Computed values

At the r²SCAN level, AgBC$_{4}$N$_{4}$ (P$\bar{4}$3m) (+0.75% [111] uniaxial strain) shows a lowest ω$_{opt}$(Γ) (< 0 if imaginary) of 39.68 cm⁻¹, a one-third of the trace of the high-frequency dielectric tensor of 2.434, a n$_{∞}$ (orientational average) of 1.560 and a birefringence n$_{∥}$ − n$_{⊥}$ relative to the optic axis of 0.006.
At the BEEF-vdW level, TiLi$_{2}$ (P6/mmm) shows a lowest ω$_{opt}$(Γ) (< 0 if imaginary) of 230.8 cm⁻¹.